First-principles data

In0.75Dy0.25TaO4 (P2/c), statistically disordered mixed crystal; HSE06 (remark: 4f levels left out); band gap to the lowest conduction band at (0, 0.5, 0) on the Brillouin zone boundary 5.57 eV; Ec(k ≈ (0.27, 0.5, −0.36)) − E_VBM 5.67 eV; Eg to the CB edge at Γ 5.69 eV
Cu2WO4 (P-1), S on the O site (S_O), 2i site at (0.13, 0.66, 0.6), under the growth conditions most favorable for the defect; r²SCAN with HSE06 band edges; defect formation energy of the +1 charge state for EF at the valence band edge 1.82 eV; defect formation energy of the 0 charge state for EF at the valence band edge 2.04 eV
YFeGe2 (P21/m); r2SCAN; minimum Fe–Ge interatomic distance 2.30 Å; minimum Y–Ge interatomic distance 3.05 Å
In2TiO5 (indium titanate) (Pnma), (101) slab, outermost layer TiO2, subsurface InO; r2SCAN; occupied surface-state level above the bulk VBM 0.41 eV; directionally averaged tensile surface stress 3.8 N/m
Sr0.75Ca2.25SiO (Pnma), random alloy; r²SCAN+rVV10; atomic volume 22 A^3/atom
Ag3SnP7 (P21/m), (010) surface, ending in half a plane of AgSnP over Ag, from the bulk band edges; HSE06; CBM depth below vacuum 3.8 eV
CdSiN2 (010) (Pna21), outermost layer N, subsurface CdSi, from the bulk band edges; HSE06; ionization energy 6.2 eV
BaCaSiS4 (P21/m), (10-1) surface, ending in Ca over 3 S; r²SCAN+rVV10; perpendicular relaxation of the outermost calcium atoms away from the slab's central plane -0.31 Å
Mg6TiO8 (Fm-3m), Tm on the Mg site (Tm_Mg); r²SCAN with HSE06 band edges; zero-phonon line (ZPL) for hole capture at q = 0 4.60 eV; reorganisation energy λ for hole capture by a centre of charge 0 0.70 eV; average phonon energy for hole capture in charge state 0 78 meV; Huang–Rhys factor S (lower bound, hole capture, q = 0) 8.9; classical hole capture barrier (q = 0) 5.48 eV; luminescence peak if a centre of charge 0 captures a hole radiatively 3.91 eV
ordered Cd0.5Zn0.5Se (P3m1), Se antisite on the Zn site (Se_Zn); r²SCAN+rVV10 with HSE06 band edges (remark: further charges may be stable); (1+/0) level relative to the valence band maximum 0.24 eV; (1+/0) level's depth below the conduction band minimum 1.52 eV; (0/2-) level relative to the valence band maximum 1.41 eV; (0/2-) level's depth below the conduction band minimum 0.35 eV
chalcopyrite silver thioaluminate, Si on the Al site (Si_Al), in the growth regime where the defect forms most readily; r²SCAN with HSE06 band edges; E_form (EF at midgap) 0.58 eV
Nb7S12 (C2/m); r²SCAN+rVV10; atomic volume 19 A^3/atom